Calculated properties

## monoclinic LuBiO4 in P2/c
GGA-PBEsol results
remark: doubtful
reciprocal of the direction-averaged inverse hole effective mass: 1.113 m_e

## orthorhombic MgIn2SiSn2 in Ibam
r²SCAN results
density: 5.641 g/cc
mean nearest-neighbour distance: 2.903 Å
lattice constant a: 6.487 Å
lattice parameter b: 14.18 Å
cell parameter along the c axis: 6.650 Å
mean distance between the silicon site and the 12 closest atoms: 3.135 Å